Computed values

hexagonal ordered GaSe₀.₅S₀.₅ [#187], germanium atom occupying a gallium lattice site (Ge_Ga) (next to 1 Ga and 3 Se), 1 in 16
functional: DFT (LDA)
remark: doubtful: the moment doesn't fit the electron count, so bands are partly filled on this k-mesh
net magnetic moment of the simulation cell (spin only): 0.556 μ_B
maximum atom-resolved spin moment: 0.087 μ_B

tohdite (HAl₅O₈), tin atom occupying an aluminum lattice site (Sn_Al) (site 2 of 3), 1 in 10
functional: PBE+D3(BJ)
remark: doubtful
net magnetic moment of the simulation cell (spin only): 0.125 μ_B
maximum atom-resolved spin moment: 0.052 μ_B

zinc-blende GaSb [#216], cadmium atom occupying a gallium lattice site (Cd_Ga), 25% Cd
functional: DFT-HSE06
remark: doubtful
net magnetic moment of the simulation cell (spin only): 0.250 μ_B
maximum atom-resolved spin moment: 0.030 μ_B

Ba2AlTaO6 [P4/mmm], Zn substituting for Al, 1 in 4
functional: r2SCAN+D3(BJ)
remark: doubtful
net magnetic moment of the simulation cell (spin only): 1 μ_B
maximum atom-resolved spin moment: 0.159 μ_B

low cristobalite (SiO₂), gallium atom occupying a silicon lattice site (Ga_Si), 1 in 8
functional: DFT-PBE
net magnetic moment of the simulation cell (spin only): 1 μ_B
maximum atom-resolved spin moment: 0.110 μ_B

monoclinic GeSi₂O₆ [#5], gallium atom occupying a germanium lattice site (Ga_Ge), 1 in 4
functional: DFT-PBEsol
net magnetic moment of the simulation cell (spin only): 1 μ_B
maximum atom-resolved spin moment: 0.128 μ_B

tetragonal MgPbO₂ [#129], neutral vacancy on the lead sublattice (V_Pb), 32-atom cell
functional: DFT-r2SCAN
remark: doubtful: the moment doesn't fit the electron count, so bands are partly filled on this k-mesh
net magnetic moment of the simulation cell (spin only): 1.175 μ_B
maximum atom-resolved spin moment: 0.101 μ_B

trigonal K₃ClI₂ [#164], tellurium atom occupying an iodine lattice site (Te_I), 1 in 8
functional: DFT-HSE06
net magnetic moment of the simulation cell (spin only): 1 μ_B
maximum atom-resolved spin moment: 0.477 μ_B

2H-WS2 [P63/mmc], neutral W-on-S antisite, 24-atom cell
functional: r2SCAN+rVV10
net magnetic moment of the simulation cell (spin only): 2 μ_B
maximum atom-resolved spin moment: 1.690 μ_B

rhombohedral Hf₂N₂ClBr [#160], neutral vacancy on the nitrogen sublattice (V_N) (site 2 of 2), 24-atom cell
functional: PBE+D3(BJ)
remark: doubtful
net magnetic moment of the simulation cell (spin only): 0.091 μ_B
maximum atom-resolved spin moment: 0.011 μ_B

rhombohedral MnZnSe₂ [#160], neutral vacancy on the selenium sublattice (V_Se) (next to 3 Mn and 1 Zn), 28-atom cell
functional: PW91+U
remark: not the ground state
net magnetic moment of the simulation cell (spin only): 35 μ_B
maximum atom-resolved spin moment: 4.566 μ_B

trigonal In₂GaN₃ [#156], neutral vacancy on the gallium sublattice (V_Ga) (site 1 of 2), 36-atom cell
functional: DFT-PBE
net magnetic moment of the simulation cell (spin only): 2.95 μ_B
maximum atom-resolved spin moment: 0.464 μ_B

W2SSe3 [P3m1], neutral W-on-Se antisite (site 1 of 3), 24-atom cell
functional: DFT-PBE
remark: doubtful: the moment doesn't fit the electron count, so bands are partly filled on this k-mesh
net magnetic moment of the simulation cell (spin only): 1.898 μ_B
maximum atom-resolved spin moment: 1.480 μ_B

rhombohedral HfSiC₂ [#160], phosphorus atom occupying a carbon lattice site (P_C) (next to 3 Hf and 1 Si), under +2.25% of biaxial strain in the (0001) plane (on the ordered crystal's own axes), 3.85% P
functional: DFT-PBE
remark: doubtful: the moment doesn't fit the electron count, so bands are partly filled on this k-mesh
net magnetic moment of the simulation cell (spin only): 0.749 μ_B
maximum atom-resolved spin moment: 0.044 μ_B

rhombohedral NaLiTa₂O₆ [#146], tungsten atom occupying a tantalum lattice site (W_Ta) (site 2 of 2), 1 in 8
functional: DFT-PBE
remark: doubtful
net magnetic moment of the simulation cell (spin only): 0.333 μ_B
maximum atom-resolved spin moment: 0.152 μ_B

rhombohedral Mg₂Zn₅O₇ [#160], copper atom occupying a zinc lattice site (Cu_Zn) (site 5 of 5), 1 in 15
functional: AM05
net magnetic moment of the simulation cell (spin only): 1 μ_B
maximum atom-resolved spin moment: 0.546 μ_B

monoclinic InGa₃Al₂N₆ [#8], manganese atom occupying an aluminum lattice site (Mn_Al) (site 1 of 2), 25% Mn
functional: DFT-r2SCAN
net magnetic moment of the simulation cell (spin only): 4 μ_B
maximum atom-resolved spin moment: 3.235 μ_B

rhombohedral ScAlO₃ [#161], lead atom occupying an aluminum lattice site (Pb_Al), 25% Pb
functional: DFT (LDA)
net magnetic moment of the simulation cell (spin only): 1 μ_B
maximum atom-resolved spin moment: 0.406 μ_B

Mg3ZnO4 [R-3m], F substituting for O (next to 3 Mg and 3 Zn), 1 in 16
functional: HSEsol
remark: doubtful
net magnetic moment of the simulation cell (spin only): 0.500 μ_B
maximum atom-resolved spin moment: 0.046 μ_B

β-H₂NiO₂, neutral vacancy on the oxygen sublattice (V_O), 45-atom cell
functional: r2SCAN+rVV10
net magnetic moment of the simulation cell (spin only): 18 μ_B
maximum atom-resolved spin moment: 1.694 μ_B

monoclinic ordered Ge₁.₅Si₁.₅N₄ [#5], aluminum atom occupying a silicon lattice site (Al_Si) (site 2 of 2), 1 in 6
functional: DFT (LDA)
net magnetic moment of the simulation cell (spin only): 0.965 μ_B
maximum atom-resolved spin moment: 0.063 μ_B

willemite-II Si₃N₄ [#220], neutral vacancy on the silicon sublattice (V_Si), 28-atom cell
functional: DFT (LDA)
net magnetic moment of the simulation cell (spin only): 4 μ_B
maximum atom-resolved spin moment: 0.643 μ_B

tetragonal PbTiO3 [P4mm], N substituting for O (1-fold site), under +0.5% of biaxial strain in the (001) plane, 16.7% N
functional: DFT-r2SCAN
remark: doubtful: the moment doesn't fit the electron count, so bands are partly filled on this k-mesh
net magnetic moment of the simulation cell (spin only): 0.680 μ_B
maximum atom-resolved spin moment: 0.210 μ_B

monoclinic ordered TaBr₂.₅Cl₁.₅ [#8], neutral vacancy on the bromine sublattice (V_Br) (site 2 of 3), 30-atom cell
functional: r2SCAN+D3(BJ)
net magnetic moment of the simulation cell (spin only): 1 μ_B
maximum atom-resolved spin moment: 0.272 μ_B